[SevenNet-0 (machine-learned potential)] Pd3PtGe2 (C2/c): ΔEf = -0.5 eV/atom
[vdW-DF-cx] Cu3Ru3Ir2 (P-3m1) (remark: doubtful: it includes the strain energy of another functional's geometry): ΔEf = 0.1 eV/atom
[r²SCAN+SOC] tetragonal Ru4PdSi5 (P4/mmm) (remark: doubtful: it includes the strain energy of another functional's geometry): ΔEf = -0.5 eV/atom
[MS1] orthorhombic AgInBi (Immm) (remark: doubtful: it includes the strain energy of another functional's geometry): ΔEf = 0.0 eV/atom
[r²SCAN-L] ZrAsS (Immm) (remark: doubtful: it includes the strain energy of another functional's geometry): ΔEf = -1.4 eV/atom
[r²SCAN+D3(BJ)] orthorhombic Ca2MgTeS2 (Immm): ΔEf = -2.0 eV/atom
[r2SCAN] orthorhombic V2WGe6 (C222): ΔEf = 0.0 eV/atom
[PET-MAD-S 1.6 (machine-learned potential)] orthorhombic La3Pd3PtGa4 (Imm2): ΔEf = -0.9 eV/atom
[LDA] CsTlCu2Ti2Se6 (Pm) (remark: doubtful: it includes the strain energy of another functional's geometry): ΔEf = -0.8 eV/atom
[PET-OMat-S (machine-learned potential)] monoclinic Zr5Ti3Cd4Au4 (Pm): ΔEf = -0.3 eV/atom
[HSE06+D3(BJ)] TaMo3ReS10 (Cm) (remark: doubtful: it includes the strain energy of another functional's geometry): ΔEf = -1.0 eV/atom
[PBEsol] Ba2BiSbO6 (R-3): ΔEf = -2.2 eV/atom
[optB88-vdW] cubic Ba2GaSn6 (Fm-3m) (remark: doubtful: it includes the strain energy of another functional's geometry): ΔEf = -0.3 eV/atom
[r2SCAN] orthorhombic Mg2Ag3In (Cmmm): ΔEf = -0.2 eV/atom
[PBEsol] orthorhombic CSi3 (Pmmn): ΔEf = 0.1 eV/atom
[r2SCAN] rhombohedral HfTi7C4N4 (R3m): ΔEf = -1.5 eV/atom
[r2SCAN] monoclinic Al4B4N7P (Pm): ΔEf = -0.9 eV/atom
[HSE06] monoclinic Y2Sc3GaN6 (C2/m): ΔEf = -1.6 eV/atom
[SevenNet-0 (machine-learned potential)] monoclinic Sr2MgGa2As4 (C2/m): ΔEf = -0.7 eV/atom
[LDA] orthorhombic Pd2B (Pnnm) (remark: doubtful: it includes the strain energy of another functional's geometry): ΔEf = -0.3 eV/atom
[HSE06] tetragonal ScNi2Ge3 (I4/mmm) (remark: doubtful: it includes the strain energy of another functional's geometry): ΔEf = -0.5 eV/atom
[PET-MAD-S 1.6 (machine-learned potential)] PdAu4SnAs2 (Immm): ΔEf = 0.0 eV/atom
[r2SCAN] rhombohedral Sn5SiN8 (R-3m): ΔEf = 0.0 eV/atom
[PET-OMAD-S (machine-learned potential)] orthorhombic MoSnSe4 (Pmmn) (remark: doubtful: it includes the strain energy of another functional's geometry): ΔEf = -0.3 eV/atom
[PBEsol] UBC (Cmcm): ΔEf = -0.4 eV/atom
[SCAN+rVV10] triclinic Sn2SSe3 (P-1), two-dimensional (2D) nanosheet, number of layers: 1 (remark: doubtful: it includes the strain energy of another functional's geometry): ΔEf = -0.3 eV/atom
[PET-OMat-S (machine-learned potential)] LaNiBi (F-43m): ΔEf = -0.7 eV/atom
[r2SCAN] Sr3InAlSi2 (Imm2): ΔEf = -0.5 eV/atom
[r²SCAN+SOC] monoclinic RuBiAs (P2_1/c) (remark: doubtful: it includes the strain energy of another functional's geometry): ΔEf = -0.1 eV/atom
[MACE-MPA-0 (machine-learned potential)] hexagonal Pb6SeS5 (P-62m): ΔEf = -0.5 eV/atom
[LDA] orthorhombic ZrTiNb2Si8 (C222) (remark: doubtful: it includes the strain energy of another functional's geometry): ΔEf = -0.6 eV/atom
[optB88-vdW] tetragonal V2MoAl (P4_2/mmc) (remark: doubtful: it includes the strain energy of another functional's geometry): ΔEf = -0.2 eV/atom